DFT results

Ga1 Mg7 (#187); DFT-PBEsol; density of states within about 0.2 eV of the Fermi level 0.414 states/eV per atom; shear modulus (Hill average) 16.47 GPa; Young's modulus (Hill average) 43.49 GPa; elastic constant C11 59.52 GPa; elastic constant C12 27.48 GPa; elastic constant C13 31.98 GPa
MgAuSb (F-43m), +2% biaxial strain in the (001) plane, other dimensions held; DFT-r2SCAN; density of states within about 0.2 eV of the Fermi level 0.150 states/eV per atom; energy relative to the unstrained cell 9.215 meV/atom; mean in-plane stress, positive in tension 3.119 GPa
CuAuSn (I4/mmm), +2.4% uniaxial strain along [100]; DFT-PBEsol; density of states within about 0.2 eV of the Fermi level 0.296 states/eV per atom; energy relative to the unstrained cell 2.525 meV/atom; uniaxial stress, positive in tension 1.910 GPa
HfCuIn (P-62m); DFT-r2SCAN; density of states within about 0.2 eV of the Fermi level 0.303 states/eV per atom
Ba1 Co1 P2 V1 (#119); DFT (LDA); density of states within about 0.2 eV of the Fermi level 0.935 states/eV per atom; spin polarisation near the Fermi level 22.12 %; largest spin moment on one atom 0.289 μB; magnetocrystalline anisotropy (positive for an easy axis) -0.001 meV/atom; magnetocrystalline anisotropy per volume (positive for an easy axis) -0.010 MJ/m³; orbital moment of the most magnetic element 0.002 μB
As1 Cr1 Cu5 (#123); WC (remark: not the ground state); density of states within about 0.2 eV of the Fermi level 0.567 states/eV per atom; spin polarisation near the Fermi level 7.92 %; largest spin moment on one atom 3.124 μB
Al5PAs4 (R-3m), +1.2% uniaxial strain along [0001]; DFT-r2SCAN; density of states within about 0.2 eV of the Fermi level 0.311 states/eV per atom; energy relative to the unstrained cell 0.826 meV/atom; uniaxial stress, positive in tension 1.449 GPa
Nb8 V1 (#139); DFT-PBEsol; density of states within about 0.2 eV of the Fermi level 1.471 states/eV per atom
Cd1 Te2 Zn1 (#38); DFT-PBEsol; density of states within about 0.2 eV of the Fermi level 0.282 states/eV per atom; mean Fermi velocity 6.014 10⁵ m/s
Ac1 Ag1 O6 S1 (#149); DFT-PBEsol; density of states within about 0.2 eV of the Fermi level 0.896 states/eV per atom
AgCuCd4 (C2/m), on the lattice of AgCuZn4; DFT-HSE06; density of states within about 0.2 eV of the Fermi level 0.159 states/eV per atom
Ge1 Pd2 Si1 (#26); revTPSS; density of states within about 0.2 eV of the Fermi level 0.288 states/eV per atom